| formula | symmetry | method | remark | result |
|---|---|---|---|---|
| Rh3Si2Zn2 | R-3m, #166 | r²SCAN | metallic, and in good metals electrons carry most of the heat | B/G 3.10; longitudinal sound velocity 5.51 km/s; shear-wave speed cs 2.62 km/s; Debye-averaged speed of sound 2.94 km/s; Debye characteristic temperature 363 K; κ_min 1.0 W m⁻¹ K⁻¹ |
| BaO8P2Th | C2/c, #15 | r²SCAN | - | magnitude of e²qQ/h at the Th site 2272 MHz; highest nuclear quadrupole resonance frequency of thorium 671 MHz; electric field gradient (EFG) Vzz at phosphorus nuclei -0.65 ×10²¹ V/m²; P-site field-gradient asymmetry parameter 0.94 |
| KC2O4N5·2H2O | P1, #1 | r2SCAN+rVV10 | - | average volume per atom 11.0 A^3/atom |
| Ca3Ag2Au2 | Cmmm | r²SCAN | - | formation energy -0.51 eV per atom |
| Al2Cu2SSe3 | C2, #5 | r²SCAN | - | hole effective mass mh* at 26° from the (001) normal 0.47 mₑ; b-axis hole effective mass 1.3 mₑ; mh at 26° to [100] 2.7 mₑ |
| Co6LaSi4 | P-6m2, #187 | r²SCAN | - | shear modulus G 105 GPa; tensile modulus 261 GPa; transverse contraction ratio 0.25; mass density 7.23 g cm⁻³; B 171 GPa; universal anisotropy factor AU 0.05 |
| Nb5SbTa6 | Immm, #71 | r²SCAN | - | N(EF) with SOC 1.08 per eV per atom |
| Br6Fe2Li | C2/c, #15 | r2SCAN+U+rVV10 | - | electron effective mass mn* (density of states) 23 mₑ; effective density of states in the conduction band at room temperature 2.8e+21 cm⁻³; gap to the next-higher conduction band in the same spin channel 0.96 eV; hole eff. mass 21 mₑ; effective hole mass for density of states calculations 12 mₑ; Nv at room temperature 1e+21 cm⁻³ |
| C10H12CuN2O8S2 | P2_1/c, #14 | HSE | - | calculated band gap 4.36 eV |
| PtGaAl | F-43m | r²SCAN | - | colour parameter L* 93; CIELAB a* -8; b* value 27; chroma in the CIE L*a*b* colour space 28 |
| AsCaSY | R3m, #160 | r²SCAN | - | electric field gradient (EFG) Vzz at arsenic nuclei 2.03 ×10²¹ V/m²; As-site field-gradient asymmetry parameter 0.00; magnitude of e²qQ/h at the As site 15.3 MHz; highest nuclear quadrupole resonance frequency of arsenic 7.63 MHz; electric field gradient (EFG) Vzz at sulfur nuclei -1.30 ×10²¹ V/m²; S-site field-gradient asymmetry parameter 0.00 |
| CaNiPuS3 | Cmcm | r²SCAN | - | formation energy -1.75 eV per atom |